formula, symmetry, case, functional, ΔE_CH₃* (RPBE) [eV]
(001) Y₅AuTe₄ surface, No. 87, -, RPBE, 0.64
(101̄1) Ba₃ZrTi₂O₉ surface, No. 194, slab: large, RPBE, 0.30
(101̄4) Ba₃Co₁₀O₁₇ surface, No. 166, slab: large, RPBE, 0.32
(110) RhAs₃ surface, No. 204, slab: large, RPBE, 0.57